Computed values

| compound | space group | system | theory | remark | result |
|---|---|---|---|---|---|
| cubic SrTiO3 | Pm-3m | - | DFT-PBE | doubtful | hole effective mass (harmonic mean over directions) 1.121 m₀ |
| ZnAl₂S₄ (zinc thioaluminate) | - | free-standing 2D crystal | DFT (LDA) | - | calculated energy gap 0.0 eV |
| AgCu₃Ni₂Sn₂ intermetallic | Pmm2 | - | DFT-r2SCAN | - | formation energy per atom 0.1 eV atom⁻¹ |
| In2AlGaO6 | P-3m1 | 2 + 2 superlattice | MACE-MPA-0+D3(BJ) (machine-learned potential) | - | bulk modulus B 175 GPa |